We ran r2SCAN meta-GGA on C at the Σ27 (115)[1-10] symmetric tilt grain boundary in fcc Cu (one solute atom per 1.00 nm²) (remark: this method missed its lab check) and found that its segregation energy from an interstitial site in bulk Cu (negative if bound) (most stable site) is -0.55 eV.